Simulation summary

| Crystal | Space group | Theory | Result |
|---|---|---|---|
| Sr$_5$CaAg$_4$Zn$_2$ | C2/m | r2SCAN+D4 | density of states within about 0.4 eV of the Fermi level 0.724 states/eV per atom |
| SrCaAg3In | Cm | PBEsol | density of states within about 0.4 eV of the Fermi level 0.542 states/eV per atom; highest zone-centre vibration of the computed cell 163.9 cm⁻¹; energy of mixing from Sr2Ag3In and Ca2Ag3In in the Cm structure 5.009 meV/atom |